Within r2SCAN + spin-orbit coupling, electrons in Cd3ZnTe4 [P-43m] is found to have a Seebeck coefficient at 600 K (doping 1e+18 per cm³) of -290 μV/K and a Seebeck coefficient at 600 K (doping 1e+19 per cm³) of -123 μV/K.
Within r2SCAN + spin-orbit coupling, electrons in PtOF2 [Pca21] (remark: The undoped crystal's own electrons and holes change the coefficient by 10 μV/K or more up to 10¹⁸ per cm³ at 600 K and up to 10¹⁹ at 900 K, and the second set's often at heavier doping and lower temperature too. Those values hang on the gap, and on giving electrons and holes the same relaxation time. r2SCAN usually makes a gap too narrow. HSE06 gives these bands a gap of 2.24 eV) is found to have a Seebeck coefficient at 600 K (doping 1e+18 per cm³) of -673 μV/K, a Seebeck coefficient at 600 K (doping 1e+19 per cm³) of -488 μV/K, a Seebeck coefficient at 600 K (doping 1e+20 per cm³) of -293 μV/K and a Seebeck coefficient at 600 K (doping 1e+21 per cm³) of -126 μV/K.
Holes in MgGaAlTe2Se2 [P1] was studied in HSE06 + spin-orbit coupling, where its Seebeck coefficient at 600 K (doping 1e+18 per cm³) equals 695 μV/K, its Seebeck coefficient at 600 K (doping 1e+19 per cm³) equals 497 μV/K, its Seebeck coefficient at 600 K (doping 1e+20 per cm³) equals 302 μV/K and its Seebeck coefficient at 600 K (doping 1e+21 per cm³) equals 130 μV/K.
Holes in orthorhombic zinc silicon nitride was studied in r2SCAN + spin-orbit coupling, where its Seebeck coefficient at 600 K (doping 1e+18 per cm³) equals 783 μV/K, its Seebeck coefficient at 600 K (doping 1e+19 per cm³) equals 585 μV/K, its Seebeck coefficient at 600 K (doping 1e+20 per cm³) equals 387 μV/K and its Seebeck coefficient at 600 K (doping 1e+21 per cm³) equals 196 μV/K.
Within r2SCAN + spin-orbit coupling, free carriers (electrons) in TiAg2BaF8 [P2/m, monoclinic] (remark: The electrons are so heavy that they may hop rather than move in bands, which the calculation assumes) is found to have a Seebeck coefficient at 600 K (doping 1e+18 per cm³) of -796 μV/K, a Seebeck coefficient at 600 K (doping 1e+19 per cm³) of -597 μV/K, a Seebeck coefficient at 600 K (doping 1e+20 per cm³) of -399 μV/K and a Seebeck coefficient at 600 K (doping 1e+21 per cm³) of -204 μV/K.
Electrons in Cs3PtH5 [P4/mbm] was studied in HSE06 + spin-orbit coupling, where its Seebeck coefficient at 600 K (doping 1e+18 per cm³) equals -632 μV/K, its Seebeck coefficient at 600 K (doping 1e+19 per cm³) equals -434 μV/K, its Seebeck coefficient at 600 K (doping 1e+20 per cm³) equals -241 μV/K and its Seebeck coefficient at 600 K (doping 1e+21 per cm³) equals -79 μV/K.
Free carriers (electrons) in orthorhombic magnesium silicon nitride [Pna21, orthorhombic] was studied in r2SCAN + spin-orbit coupling, where its Seebeck coefficient at 600 K (doping 1e+18 per cm³) equals -454 μV/K, its Seebeck coefficient at 600 K (doping 1e+19 per cm³) equals -260 μV/K and its Seebeck coefficient at 600 K (doping 1e+20 per cm³) equals -97 μV/K.
Free carriers (electrons) in AgBaAs [P63/mmc, hexagonal] was studied in r2SCAN + spin-orbit coupling (remark: The undoped crystal's own electrons and holes change the coefficient by 10 μV/K or more up to 10¹⁸ per cm³ at 600 K and up to 10¹⁹ at 900 K, and the second set's often at heavier doping and lower temperature too. Those values, of which some even have their sign reversed, hang on the gap, and on giving electrons and holes the same relaxation time. r2SCAN usually makes a gap too narrow. HSE06 gives these bands a gap of 0.65 eV), where its Seebeck coefficient at 600 K (doping 1e+18 per cm³) equals -362 μV/K, its Seebeck coefficient at 600 K (doping 1e+19 per cm³) equals -405 μV/K, its Seebeck coefficient at 600 K (doping 1e+20 per cm³) equals -244 μV/K and its Seebeck coefficient at 600 K (doping 1e+21 per cm³) equals -113 μV/K.
Within HSE06 + spin-orbit coupling, electrons in Zn2P2S6 [C2/m] is found to have a Seebeck coefficient at 600 K (doping 1e+18 per cm³) of -467 μV/K, a Seebeck coefficient at 600 K (doping 1e+19 per cm³) of -276 μV/K, a Seebeck coefficient at 600 K (doping 1e+20 per cm³) of -143 μV/K and a Seebeck coefficient at 600 K (doping 1e+21 per cm³) of -117 μV/K.
Within HSE06 + spin-orbit coupling, holes in calcium titanate (CaTiO3) [Cmcm, orthorhombic] is found to have a Seebeck coefficient at 600 K (doping 1e+18 per cm³) of 717 μV/K, a Seebeck coefficient at 600 K (doping 1e+19 per cm³) of 519 μV/K, a Seebeck coefficient at 600 K (doping 1e+20 per cm³) of 323 μV/K and a Seebeck coefficient at 600 K (doping 1e+21 per cm³) of 143 μV/K.
Within HSE06 + spin-orbit coupling, free carriers (electrons) in beta-stannous pyrophosphate [P-1, triclinic] is found to have a Seebeck coefficient at 600 K (doping 1e+18 per cm³) of -566 μV/K, a Seebeck coefficient at 600 K (doping 1e+19 per cm³) of -369 μV/K, a Seebeck coefficient at 600 K (doping 1e+20 per cm³) of -180 μV/K and a Seebeck coefficient at 600 K (doping 1e+21 per cm³) of -20 μV/K.
Holes in zinc phosphorus triselenide (Zn2P2Se6) [R-3, rhombohedral] was studied in r2SCAN + spin-orbit coupling, where its Seebeck coefficient at 600 K (doping 1e+18 per cm³) equals 663 μV/K, its Seebeck coefficient at 600 K (doping 1e+19 per cm³) equals 465 μV/K, its Seebeck coefficient at 600 K (doping 1e+20 per cm³) equals 267 μV/K and its Seebeck coefficient at 600 K (doping 1e+21 per cm³) equals 88 μV/K.